Calculated properties

| Crystal | Case | Method | Remark | Isotropic ¹¹⁵In hyperfine coupling a [MHz] | Axial ¹¹⁵In hyperfine coupling b (A∥ = a + 2b) [MHz] |
|---|---|---|---|---|---|
| c-In$_2$O$_3$ | O–Mo defect pair (O$_{\mathrm{i}}$–Mo$_{\mathrm{In}}$), charge 0, spin 1/2, on the In site with 6 O at a mean 2.19 Å, about C1 symmetry, nucleus: In with 6 O at 2.13 to 2.24 Å, 3.42 Å from the atom with the most spin | DD-PBE0 on HSE06 geometries | the isotropic part lacks core polarization | 180 | 3.06 |